Computed values

ordered W₀.₅Mo₀.₅ in Cmme | r²SCAN | density of states within about 0.2 eV of the Fermi level 0.493 states/eV per atom | mean Fermi velocity 7.709 10⁵ m/s
Co₃Fe intermetallic in C2/m | WC | density of states within about 0.2 eV of the Fermi level 0.969 states/eV per atom | mean Fermi velocity 2.912 10⁵ m/s | spin polarisation near the Fermi level -49.03 % | largest spin moment on one atom 2.449 μB